Computed values

| Crystal | System | Method | Remark | Lowest single-hop barrier (charge +1, F moves to another place) [eV] |
|---|---|---|---|---|
| F on O's site in amorphous InGaZnO4 of low density (5.53 g/cm³) | mean over sites | r²SCAN | a learned potential made the glass; not checked against measurements; a lower hop is often missed; one hop doesn't show how mobile it is; the sites that gave a value needn't be typical | 1.39 |